1. SnAgEr (P6₃mc, no. 186): r2SCAN meta-GGA interband ε2 (0.5 eV) 4.3, interband ε2 (0.75 eV) 3.8, interband ε2 (1 eV) 20, interband ε2 (1.25 eV) 15, interband ε2 (1.5 eV) 13, interband ε2 (2 eV) 33